Computed values

| Crystal | Symmetry | System | Theory | Remark | Lowest optical phonon at the zone centre (negative if imaginary) [cm⁻¹] |
|---|---|---|---|---|---|
| HfSn2S4Se2 | Cm | (001)-plane biaxial strain: +2.4% | r2SCAN+D3(BJ) | - | 45.23 |
| PtSb2 | Fm-3m | - | MACE-MPA-0 (machine-learned potential) | - | 99.32 |
| LuCo2Ge2 | I4/mmm | -1.5% uniaxial strain parallel to [001] | HISS | - | 115.8 |
| AuSn | Pnma | - | vdW-DF-C09 | doubtful: it relaxed to a cell whose proportions differ from the given one's by over 8% | 46.58 |
| V2TiSiC4 | P3m1 | - | DFT-r2SCAN | - | 103.8 |
| L12 ZrPt3 | Pm-3m | - | DFT (LDA) | - | 124.2 |
| BaZnGa2Al | I-4m2 | +2% uniaxial deformation along [001], cell otherwise fixed | DFT-HSE06 | - | 78.45 |
| B2 NiMn | Pm-3m | +3% uniaxial strain parallel to [001] | MEAM (force field) | - | 306.4 |
| Mn2Fe2Ni | I4mm | +1% uniaxial deformation along [001], cell otherwise fixed | DFT-PBEsol | doubtful | 119.0 |
| CaScZn4 | Pmmm | -1% biaxial strain in the (001) plane | DFT-PBEsol | - | 93.77 |
| AuGa2AlAs4 | I-42m | - | DFT-PBEsol | - | 50.54 |
| ZrNbSb | I4/mmm | - | PET-OMat-S (machine-learned potential) | - | 84.69 |
| LaPdSi | P-6m2 | +1.2% uniaxial strain parallel to [1-100] | DFT-PBEsol | - | 97.05 |
| B3N2As | C222 | - | GFN1-xTB (tight binding) | - | 243.5 |
| Y2ErAuZn2 | P-3m1 | - | PET-OMat-S (machine-learned potential) | - | 50.33 |
| PbBrI | R-3m | external pressure of 1 GPa | rVV10 | - | 23.34 |